DFT results

Compound	Space group	Theory	Theoretical VBM–CBM gap [eV]	experimental value
HfV2	I4/mmm	DFT-HSE06	0.00	HfV2 (C15 Laves (MgCu2 type), Fd-3m): band gap = 0 eV (a metal, no gap)